[RPBE//r2SCAN+rVV10] clean Ge(001)-2×1, reaction SiH3Cl(g) → SiH2Cl* + H* (dissociative adsorption) at the two atoms of one dimer (bare Ge and bare Ge), 2.56 nm² cell (remark: r2SCAN+rVV10 missed its lab check on barriers): energy barrier measured from the adsorbed state = 0.57 eV, TS energy vs. separated reactants = 0.64 eV, barrier for the reverse reaction = 1.45 eV, maximum uphill energy along the reaction pathway, from any state to any later one = 0.64 eV
[r2SCAN] amorphous In-Ga-Zn oxide (In:Ga:Zn = 1:1:2), Ga atom (bonded to 4 O; 3.20 Å from the defect) at interstitial H (charge -1; as a hydroxyl; nearest metals Zn at 2.4 Å, Ga at 2.6 Å, Ga at 2.7 Å, Zn at 3.0 Å and Ga at 3.0 Å) (remark: such values missed their lab check; a learned potential made the glass; metals trap two of the electrons, and in HSE06 such forms are almost never as stable as charge +1): ⁷¹Ga QCC (C_Q) = 14.4 MHz, asymmetry parameter of the nuclear quadrupole interaction = 0.37
[r2SCAN + T-matrix and Boltzmann transport] ZnInGaO4 in R3m, Li on In's site, ordered model, charge -2, no free-carrier scattering, 1e20 defects/cm³ (remark: this method missed its lab check on dopants that give free carriers; the defect's scattering is probably a little low; the real, disordered material conducts heat much less well; rough, as an atom is too loosely held to be harmonic): average inverse phonon lifetime due to defects at 0.5 THz = 0.086 ns⁻¹, average inverse phonon lifetime due to defects at 1 THz = 1.2 ns⁻¹, average inverse phonon lifetime due to defects at 1.5 THz = 5.2 ns⁻¹, average inverse phonon lifetime due to defects at 2 THz = 12 ns⁻¹, average inverse phonon lifetime due to defects at 3 THz = 65 ns⁻¹, average inverse phonon lifetime due to defects at 4 THz = 89 ns⁻¹
[r2SCAN on HSE06 geometries] quartz (SiO₂) in P3₂21, F_O–Mg_Si pair, charge 0, spin 1/2, about C1 symmetry, nucleus: O with 2 Si at 1.60 to 1.63 Å, 2.54 Å from the atom with the most spin (remark: HSE06, which gave the structure, may spread the hole too far): ¹⁷O NQCC = -4.88 MHz, net unpaired spin inside the atomic Voronoi polyhedron = 0.052 electrons
[LDA] wurtzite ZnO with 8.33% Be on the cation sublattice, (0001) film, biaxial strain ε = -1%, one Zn₄₄Be₄O₄₈ quasirandom cell, no domain walls (remark: the same calculation in r2SCAN+rVV10 missed its lab check): clamped-film piezoelectric coefficient d33,f along the film normal = 4.28 pm/V
[RPBE//r2SCAN+rVV10] initially bare (110)-oriented rutile TiO₂ after replacement of 5.2 × 10¹⁴ O atoms/cm² with 2 F per atom removed, reaction O(surface) + 2 HF(g) → 2 F(surface) + H2O(g), A = 1.15 nm² per surface cell (remark: not checked against measurements; sensitive to the slab's thickness): average reaction energy from zero to this coverage = -1.03 eV, mean energy change of the reaction on going from 3.5 nm⁻² to this coverage = -0.73 eV
[HISS + transition-state theory with r2SCAN prefactors] V_O filled by two H in amorphous In-Ga-Zn-O, In:Ga:Zn = 1:3:2, mean across sites (remark: a learned potential made the glass; not checked against measurements): log10 hop frequency per second over the lowest barrier taking two H bonded to metals to H₂, charge 0, 100 °C = -7.2, log10 hop frequency per second over the lowest barrier taking two H bonded to metals to H₂, charge 0, 250 °C = -1.2, log10 hop frequency per second over the lowest barrier taking two H bonded to metals to H₂, charge 0, 400 °C = 2.1
[DD-RSH-CAM] h-BN in P6₃/mmc, As_N center (remark: a charge may not be stable): double donor level (2+/+) above Ev = 0.03 eV, double donor level (2+/+) below Ec = 6.70 eV